Calculated properties

- cubic YFe4Sb12 (space group Im-3): DFT (r2SCAN) per-atom electron population of the occupied Sb(5p) states 3.3, occupied Sb 5p band centre relative to EF -3.29 eV
- SrZn2GaSn (space group I4mm): DFT (r2SCAN) mean Bader atomic volume of strontium 19.7 Å³, mean Bader atomic volume of zinc 18.8 Å³, mean Bader atomic volume of gallium 22.4 Å³, mean Bader atomic volume of tin 31.1 Å³
- monoclinic TiPd2Cu2 (space group C2/m): DFT (r2SCAN) 450 nm reflectance 56 %, 550 nm reflectance 55 %, 633 nm reflectance 55 %, 650 nm reflectance 56 %
- rhombohedral Y4RuPd2 (space group R-3m): DFT (r2SCAN) plasma energy 3.76 eV, √⟨v_F²⟩ 4.98 ×10⁵ m/s, resistivity–mean free path product (ρλ) 18.1 ×10⁻¹⁶ Ω m², minimum plasma energy ħω_p 3.74 eV, largest principal plasma frequency 3.79 eV, resistivity–mean free path product along the best axis 17.7 ×10⁻¹⁶ Ω m²
- hexagonal Dy5Ge3B (space group P6_3/mcm): DFT (r2SCAN) volume-normalized absorption cross section of a small nanosphere in water (400–700 nm) 17 μm²/μm³, volume-normalized absorption cross section of a small nanosphere in water (700–1350 nm) 6.8 μm²/μm³
- Y3Ga2Sn2 (space group Immm): DFT (r2SCAN) mean Bader atomic volume of yttrium 18.1 Å³, mean Bader atomic volume of gallium 24.4 Å³, mean Bader atomic volume of tin 35.2 Å³
- Nb2Cu3Zn (space group P63/mmc): DFT (r2SCAN) plasma energy 3.31 eV, √⟨v_F²⟩ 2.84 ×10⁵ m/s, resistivity–mean free path product (ρλ) 14.6 ×10⁻¹⁶ Ω m², minimum plasma energy ħω_p 2.94 eV, largest principal plasma frequency 3.48 eV, resistivity–mean free path product along the best axis 12.9 ×10⁻¹⁶ Ω m²
- Tl2Ni2TeO6 (space group C2/m): r²SCAN+U energy above the ground-state hull 15 meV per atom, density 7.84 g/cm^3, formation enthalpy with spin-orbit coupling -1.105 eV per atom
- trigonal KMnPuBr6 (space group P-31c): r²SCAN+U+rVV10 cell volume per atom 34.2 Å³ per atom
- tetragonal ordered Cs0.5Rb0.5SrBi (space group P4mm): r²SCAN+rVV10 minimum strontium–bismuth bond distance d_min 3.37 angstrom, minimum rubidium–bismuth bond distance d_min 3.76 angstrom, minimum cesium–bismuth bond distance d_min 3.80 angstrom
- orthorhombic LaCo2PN (space group Cmcm): DFT (r2SCAN) average interband ε₂ between 800 and 2500 nm 29
- tetragonal LaCoIn2Te (space group P4/mmm): r²SCAN+rVV10 CIELAB lightness 73, redness (a*) 1, CIE 1976 b* coordinate -5, CIELAB chroma C* 5
- tetragonal Ba2CuAu3Sn4 (space group P-4m2): DFT (r2SCAN) EFG Vzz (Ba) 3.71 ×10²¹ V/m², ηQ(Ba) 0.11, Ba quadrupolar coupling constant CQ (absolute value) 21.2 MHz, highest zero-field quadrupole resonance frequency of the Ba nuclei 10.6 MHz, EFG Vzz (Cu) -1.13 ×10²¹ V/m², ηQ(Cu) 0.00
- orthorhombic Pt4B (space group Ccce): DFT (r2SCAN) unscreened Drude plasma energy 6.19 eV, minimum Drude plasma frequency over polarization directions 5.92 eV, −ε1/ε2 at 633 nm 0.45, solar absorptance of an opaque sample 33 %, light transmittance τv of a 10 nm layer 29 %, width of the hyperbolic region 0.00 eV
- rhombohedral RaAsH (space group R3m): r²SCAN+rVV10 mean Bader atomic volume of radium 33.9 Å³, mean Bader atomic volume of arsenic 41.8 Å³, mean Bader atomic volume of hydrogen 9.0 Å³
- monoclinic BiNb2O6 (space group C2/m): DFT (r2SCAN) elastic modulus c11 188 GPa, elastic modulus c12 101 GPa, elastic modulus c13 95.8 GPa, elastic modulus c22 267 GPa, elastic modulus c23 66.0 GPa, elastic modulus c33 170 GPa